Calculations on HMnNiO₃ [Cmc2₁] with HSE yield a theoretical largest energy gap near the Fermi level of 3.462 eV, a theoretical E_gap (HOMO-LUMO) of 3.462 eV and a largest atomic spin magnetic moment of 3.736 Bohr magnetons.
Calculations on a neutral Na antisite on the Ag site in NaAgIn₂Te₄ [I4̄] (32-atom cell) with GGA-PBEsol yield a theoretical largest energy gap near the Fermi level of 0.764 eV and a theoretical E_gap (HOMO-LUMO) of 0.764 eV.
Calculations on As on the Sb site in Ti₂FePtSb₂ [Fdd2] (1 in 8) with TPSSh yield a theoretical largest energy gap near the Fermi level of 1.396 eV and a theoretical E_gap (HOMO-LUMO) of 1.396 eV.
With r²SCAN, we obtain for ordered GeSe₀.₂₅Te₀.₇₅ [Cm] a theoretical largest energy gap near the Fermi level of 0.511 eV and a theoretical E_gap (HOMO-LUMO) of 0.511 eV.
With HSE, we obtain for a neutral vacant Sb site (site 2 of 3) in Sn₂BiSb₃Te₈ [Cm] (42-atom cell) a theoretical largest energy gap near the Fermi level of 0.447 eV and a theoretical E_gap (HOMO-LUMO) of 0.000 eV.
As measured, undoped Sr3Al2O6 (Pa-3) has a band gap of 6.3 eV. Calculations on P substituting for O (next to 2 Al) in Sr3Al2O6 [I4/mmm] (1 in 24) with HSE yield a theoretical largest energy gap near the Fermi level of 1.973 eV, a theoretical E_gap (HOMO-LUMO) of 1.973 eV, a net spin magnetisation per cell of 1 Bohr magnetons and a largest atomic spin magnetic moment of 0.440 Bohr magnetons.
With HSE, we obtain for S on the Br site in HPbSeBr [C2/m] (1 in 6) a theoretical largest energy gap near the Fermi level of 2.227 eV and a theoretical E_gap (HOMO-LUMO) of 0.000 eV.
Calculations on a neutral vacant Se site (site 4 of 4) in In₈Te₃Se₄S [P3m1] (48-atom cell) with r²SCAN+D3(BJ) yield a theoretical largest energy gap near the Fermi level of 0.544 eV and a theoretical E_gap (HOMO-LUMO) of 0.544 eV.